Na atom occupying an Ta site in amorphous Ta₅₀C₂₅N₂₅, mean over sites
functional: RPBE on r2SCAN geometries
remark: not checked against measurements; a learned potential made the glass; only 1 site gave a value; sites were chosen for an easy hop of the host's atom
Eb(solute–V_Ta), neighbouring pair, positive for attraction: -0.10 eV
jump barrier into an adjacent tantalum vacancy: 0.35 eV
vacancy-hop activation energy relative to Ta self-diffusion (migration barrier difference minus binding energy): -1.15 eV

gold (space group No. 225), free-standing (110) slab, 0.73 nm thick,, 5 atomic layers
functional: r2SCAN
DOS at EF: 0.275 states/(eV atom)

reaction Al(CH3O)* → Al* + CH3O* on Al-terminated Al3Ta(110)
functional: rev-vdW-DF2
remark: this method missed its lab check; no saddle, as the path falls straight to the products
maximum energy along the proposed reaction path, relative to the adsorbed reactant: 0.28 eV

HF₂⁻-mediated Si–Si scission of SiH₂(OH)-Si(SiH₃)₂GeH₃ (a cluster representing SiGe) in aqueous medium, 3 further explicit waters, etchant at 1 mol/L, associative path
functional: r2SCAN-D4/SMD//B3LYP-D4
remark: this method missed its lab check; rough, as its top isn't a saddle
Gibbs free energy barrier at 25 °C (largest rise from the reactants or any preceding minimum): 78.3 kJ mol⁻¹
log10 k (Eyring, per bond, k in s⁻¹, 25 °C, 1 M etchant): -0.9

reaction CuCl* → Cu* + Cl* on Al-terminated θ-CuAl2(001) precovered with 6.8 CH3 per nm², 1.46 nm² cell
functional: harmonic transition-state theory on optB88-vdW//rev-vdW-DF2
remark: the same calculation in rev-vdW-DF2 missed its lab check on clean surfaces' barriers; the saddle has no imaginary mode on a rigid slab; the surface itself rearranges; the layer rearranges into a higher form than its reference, and a lower one may exist
log10(reaction probability per collision from the gas) at 300 °C, site blocking by the layer ignored: 0.0

non-crystalline In-Ga oxide of metal composition In:Ga = 1:1, hydroxyl's O at interstitial H (charge +1)
functional: r2SCAN with a full core hole
remark: such values missed their lab check; a learned potential made the glass; some sites include a lasting rearrangement of the glass
⟨ΔE_centroid⟩ (O K-edge XAS, same atom with defect minus without, mean over 16 sites): 1.04 eV
ΔE_centroid (O K-edge XAS, same atom with defect minus without, min over 16 sites): 0.68 eV
shift of the intensity-weighted mean energy of the oxygen K-edge absorption from the same atom's defect-free value, maximum over 16 sites: 1.36 eV
SD (1σ) of the shift in O K-edge XANES centroid energy over 16 sites: 0.21 eV
shift of the centroid of the O K-edge absorption (relative to the same atom without the defect, mean over the 3 sites where it's bonded to 2 In): 1.00 eV
O K-edge absorption centroid shift relative to the same atom without the defect, averaged over the 5 sites coordinated by 2 In and 1 Ga: 1.06 eV

Si₃₂C₁₆O₄₈H₃₂ model of organosilicate glass (SiCOH) in which one bridge in four is CH₂, one HCl molecule, at one cell's bottleneck, centred 1.45 Å from the nearest atom of the undisturbed glass, closest contact H to O 1.93 Å
functional: r2SCAN+rVV10
remark: not checked against measurements; the glass is a bond-switching model; what the saddle joins is unconfirmed; a lower path may be missing; the top is approximate, as no saddle converged
activation energy of permeability (peak of the lowest-barrier path across the glass, gas-phase reference): 0.47 eV
migration barrier from the lowest-energy site to the highest saddle point on the most favorable path through the glass: 0.98 eV
ZPVE contribution to the permeation energy barrier: 0.06 eV

bare Mo(110) surface, F atom (in CF; bonded to C) of reacted CF2 (split into CF (on Mo) and F (on Mo)), coverage 0.89 per nm²
functional: r2SCAN on r2SCAN+rVV10 geometries
remark: other products may be lower
Bader atomic charge q(F) in the electronic ground state: -0.66 e
final-state Bader charge of F, including the core-hole charge: -0.01 e
change in adsorbate Bader electron population from the ground state to the core-hole state (overestimates electron transfer): 0.79

wurtzite ZnO (space group P63mc), Cu on Zn's site next to a vacancy of Zn, charge 0, spin 3/2, about C1 symmetry
functional: PBEsol on HSE06 geometries
remark: another electronic state than HSE06's; sensitive to the k-mesh
combined contribution of all copper atoms to the net spin magnetisation: 0.80 electrons
combined contribution of all oxygen atoms to the net spin magnetisation: 1.94 electrons
combined contribution of all zinc atoms to the net spin magnetisation: 0.26 electrons

non-crystalline In-Zn oxide of metal composition In:Zn = 1:2, O atom (bonded to 2 In and 2 Zn; 2.45 Å from the defect) at interstitial H (charge +1; as a hydroxyl; nearest metals Zn at 2.5 Å, Zn at 2.6 Å, In at 2.6 Å, In at 2.6 Å and Zn at 2.8 Å)
functional: r2SCAN
remark: not checked against measurements; a learned potential made the glass; without the cell's charged background, about 0.2 eV higher per unit of positive charge; with the core hole its sign may differ
initial-state O 1s binding energy relative to the average for oxygen in the defect-free film: 0.10 eV
initial-state ΔBE(O 1s) vs. the same atom without the defect: 0.16 eV

one Ir atom on a free-standing octahedral (1T) SnS₂ monolayer missing one S atom from its upper face, at its deepest site
functional: r2SCAN+rVV10
atom height above the monolayer mid-plane: -0.78 Å
net atomic charge of Ir from Bader analysis: -0.17 e
Hirshfeld moment on Ir: 0.30 Bohr magnetons
total magnetisation: 1 Bohr magnetons
shortest Ir–S distance d_min: 2.35 Å
shortest Ir–Sn distance d_min: 2.52 Å

amorphous Si₂N₂O substrate exposing 1.7 NH₂, 3.4 OH and 3.4 NH sites per square nanometer, reaction N-H* + PH2(tBu) → N-PH(tBu)* + H2 (PH2(tBu) = (tert-butyl)phosphine), 1.18 nm² cell
functional: rev-vdW-DF2//r2SCAN+rVV10
remark: not checked against measurements; its edge-sharing tetrahedra may be unusually reactive; one patch of a glass that a learned potential made; the gaseous product is hardly bound there; the slab has a lower form
energy of the adsorbed products relative to the separated reactants: 0.05 eV

the reaction H2O* → OH* + H* on Rh(111) precovered with 7.0 Cl per nm², 1.01 nm² cell
functional: RPBE//rev-vdW-DF2
remark: not checked against measurements
reaction energy with each species adsorbed separately: 1.13 eV

Ni(CH2CHCH2)2 adsorbed on Ni/Si-terminated NiSi(111)
functional: RPBE//rev-vdW-DF2
remark: the same calculation in rev-vdW-DF2 missed its lab check on binding energies
Gibbs adsorption energy within the harmonic approximation at 200 °C and 10 Pa: -0.36 eV
Gibbs adsorption energy within the harmonic approximation at 300 °C and 10 Pa: -0.07 eV
Gibbs adsorption energy within the harmonic approximation at 400 °C and 10 Pa: 0.21 eV

gas-phase dissociation SiCl3(Me-amd) → SiCl3 + Me-amd, Me-amd: N,N'-dimethylacetamidinato
functional: r2SCAN-D4//ωB97X-D3(BJ)
remark: not checked against measurements
bond dissociation energy D_0: 3.98 eV

tetragonal P42/nmc HfO₂ with Si substituting 12.5% of the cations, stress-free, one quasi-random Hf28Si4O64 cell
functional: r2SCAN+rVV10
remark: the tetragonal cell is distorted, and is tetragonal only on average
cell volume per cation: 32.79 Å3

single gas-phase pair of neutral Mg and Hf atoms, lowest electronic state found, relative to the separate atoms
functional: scalar-relativistic ωB97M-V
remark: not checked against measurements
interaction energy at a separation of 0.6 Å: 682.9 eV
interaction energy at a separation of 0.7 Å: 394.7 eV
interaction energy at a separation of 0.8 Å: 244.3 eV

wurtzite CoO(0001) with 5.7 bridging OH per nm² (a model of cobalt's native oxide), reaction O-H* + Ru(EtCp)2 → O-Ru(EtCp)* + EtCpH (Ru(EtCp)2 = bis(ethylcyclopentadienyl)ruthenium) at a full inhibitor layer of acetic acid (bound by AcOH + OH* → C2H3O2* + H2O; 5.7 per nm²), less one molecule per cell,, 1.40 nm² cell
functional: r2SCAN+rVV10
remark: not checked against measurements; from a constrained structure, not a true saddle
ΔE‡ relative to the separated reactants: 2.75 eV
ETS − EIS, with the adsorbed state as initial state (IS): 3.60 eV
change in transition-state energy on inhibition, inhibited minus uninhibited, most favourable site on each surface: 1.91 eV

gaseous BiI, name: bismuth monoiodide
functional: ωB97M-V//ωB97X-D3(BJ)
remark: not checked against measurements
IP_vert: 7.83 eV
adiabatic ionisation potential (AIP): 7.84 eV

gaseous WO(OH)2, name: dihydroxooxotungsten
functional: r2SCAN-D4//ωB97X-D3(BJ)
remark: not checked against measurements
IP_vert: 7.79 eV
adiabatic ionisation potential (AIP): 7.64 eV
E(neutral) − E(anion) with both at the neutral equilibrium geometry: 0.15 eV
EA_adiab: 0.86 eV
vertical detachment energy of the anion: 1.33 eV

a-InGaZnO₄ obtained at a quenching rate of 3 K ps⁻¹, 24 Ga atoms, defect-free, quenched sample 2
functional: LAK on r2SCAN geometries
remark: such values missed their lab check; a learned potential made the glass
mean absolute ⁷¹Ga quadrupolar coupling constant C_Q over all sites: 17.6 MHz
average absolute ⁷¹Ga NQCC (C_Q) across the 21 sites bonded to 4 O atoms: 17.2 MHz
average absolute ⁷¹Ga NQCC (C_Q) across the 3 sites bonded to 5 O atoms: 20.3 MHz

pristine bixbyite-type In₂O₃(111), surface O atom (bonded to 3 In, and to Si of the adsorbate; 0.1 Å above the adsorbate-free surface's top heavy atom) beside the adsorbed product of the step SiMe3(NMe2) → SiMe3* + NMe2*, coverage 0.56 per nm²
functional: r2SCAN ΔSCF on r2SCAN+rVV10 geometries
remark: its lab check passed, but had no case like this; the product may have lower forms
O 1s binding energy (referenced to the vacuum level of the adsorbate-free surface, calibrated to one measured line): 536.13 eV
O 1s chemical shift referenced to the substrate's own O 1s line: 1.19 eV
ΔBE_initial(O 1s) vs. substrate peak: 0.61 eV
final-state (screening) contribution to the O 1s binding energy shift from the substrate line: 0.58 eV

tetragonal (P42/nmc) ZrO2 with Y on 6.25% of the cation sites and compensating vacancies on 1.56% of the O sites, with the dopants filling adjacent cation planes in turn, normal to the polar phase's c axis, stress-free, Zr30Y2O63 cell
functional: HSE06 on r2SCAN+rVV10 geometries
remark: not checked against measurements
offset of the highest occupied level from that of the polar Pca2_1 phase, aligned at the anions: -0.12 eV
E_CBM − E_CBM(polar Pca21 phase), aligned at the anions: 0.30 eV

aqueous Ga(OH)2(H2O)-OZn(OH)(H2O)2, before any attack on the bond shown by the dash, its lowest tautomer has a proton moved
functional: ωB97M-V/SMD//B3LYP-D4
Wiberg index of the scissile Ga–O bond to the leaving group: 0.54
IAO charge on the central Ga atom: 1.37 e
q_IAO(leaving O): -0.97 e
HOMO level: -10.347 eV
lowest virtual orbital energy εL (possibly a diffuse state): 0.293 eV

gas-phase dissociative electron attachment e⁻ + Hdmpd → dmpd + H⁻, parent molecule: 2,4-dimethyl-1,3-pentadiene, dmpd: 2,4-dimethylpentadienyl radical
functional: CCSD(T)//ωB97X-D3(BJ)
remark: not checked against measurements
thermochemical threshold at 0 K: 2.87 eV

surface with Miller indices (100) of Hf₀.₅Zr₀.₅O₂ in its monoclinic P21/c structure, with water at a chemical potential of -1.5 eV from a free molecule's energy at 0 K, lowest termination found
functional: r2SCAN+rVV10
remark: this method missed its lab check
surface energy: 1.66 J/m²

NH₂/NH-terminated amorphous Si₃N₄ (4.3 NH₂/nm², 4.3 NH/nm²), reaction [C5H7O2]* + Mo(CO)6 → [C5H7O2]Mo(CO)5* + CO at a full inhibitor layer of acetylacetone (enol) (bound by Hacac + NH2* → C5H7O2* + NH3; 3.4 per nm²), less one molecule per cell,, 1.16 nm² cell
functional: r2SCAN+rVV10
remark: an unconfirmed saddle; one patch of a glass that a learned potential made; the slab has a lower form
reacting Mo···O separation at the transition state: 2.65 Å
reacting Mo···C separation at the transition state: 2.65 Å

Mo adatom on free-standing 1L 1H-WSe₂ with one top-face Se atom exchanged for O
functional: HSE06+rVV10 on r2SCAN+rVV10 geometries
remark: the same calculation in r2SCAN+rVV10 missed its lab check; a lower state that displaces an atom of the sheet isn't counted
binding energy at the global-minimum site with respect to the free atom, positive if bound: 1.63 eV
energy at the most stable site relative to an adatom on the pristine sheet: -0.87 eV

NH3 adsorbed on θ-TaN(0001), with a full layer of NH in the places of the next N, coverage 1.12 per nm², intact
functional: r2SCAN+rVV10
remark: an idealized termination
net atoms-in-molecules (Bader) charge on the adsorbate: 0.00 e
adsorbate-induced work function change: 0.08 eV

F-terminated amorphous Al₂O₃ (7.2 F nm⁻²), F atom (bonded to Al of the surface) of intact adsorbed NF3, coverage 0.90 per nm²
functional: PBEsol ΔSCF on r2SCAN+rVV10 geometries
remark: its lab check passed, but had no case like this; one small patch, and a learned potential made the glass; the surface is metastable, as it has a lower form; partly dissociated, with a bond stretched by over 18%; at best metastable, as a reacted form is lower; less sure, as electrons probably drifted into a level that the hole pulls down
F 1s binding energy (referenced to the vacuum level of the adsorbate-free surface, calibrated to one measured line): 692.63 eV

wurtzite gallium(III) nitride, fluorine-phosphorus pair (FN–PN), in its lowest form at each charge
functional: HSE06
remark: not checked against measurements
formation energy change ΔE_form of the defect in charge state 0 for a -1.5% hydrostatic change in cell volume: 372 meV
formation energy change ΔE_form of the defect in charge state 0 for a +1.5% hydrostatic change in cell volume: -366 meV
ΔE_form (-2% biaxial strain, (001) plane, q = 0): 559 meV
ΔE_form (+2% biaxial strain, (001) plane, q = 0): -622 meV
ΔE_form (-1% strain, uniaxial stress ∥ [100], q = 0, most stable orientation): -7 meV
ΔE_form (+1% strain, uniaxial stress ∥ [100], q = 0, most stable orientation): -172 meV

pristine Ru(0001), reaction Ru(C6H6)(chd) → Ru(chd)* + C6H6* (Ru(C6H6)(chd) = (benzene)(1,3-cyclohexadiene)ruthenium) at a full inhibitor layer of acetic acid (bound by AcOH → C2H3O2* + ½ H2; 7.6 per nm²), 1.57 nm² cell, gas at 10 Pa
functional: transition-state theory on optB88-vdW//r2SCAN+rVV10
remark: not checked against measurements; a structure isn't fully relaxed; a surface atom is drawn up, over an unknown barrier; from a constrained structure, not a true saddle; the final products' energy is unknown; the top may be a constrained point on the way into the layer; with estimated vibrations
log10 of the net rate per site in s⁻¹ at 150 °C, ignoring competing reactions: -61.9
log10 of the net rate per site in s⁻¹ at 250 °C, ignoring competing reactions: -50.3
log10 of the net rate per site in s⁻¹ at 350 °C, ignoring competing reactions: -42.4